Calculations on Au on Si's site in 4H-SiC in P63mc (4H polytype, charge +1, spin 1, on the hexagonal site of Si, about Cs symmetry, nucleus: Si with 4 C at 1.86 to 1.88 Å, 1.86 Å from the atom with the most spin, mean of 2 alike) with r2SCAN on HSE06 geometries (remark: the ground state is unsure) yield a net spin on the atom (in its Voronoi cell) of 0.008 electrons.

Calculations on Ba on Hf's site next to F on O's site in monoclinic HfO2 in P21/c (on the O site with 3 Hf neighbours at a mean 2.08 Å, net spin 1 μB at charge 0 and 0 μB at charge -1) with HISS (remark: one charge is never the lowest (negative U); this method missed its lab check) yield a transition level above valence band (0/-1) of 1.82 eV and a transition level below conduction band (0/-1) of 4.76 eV.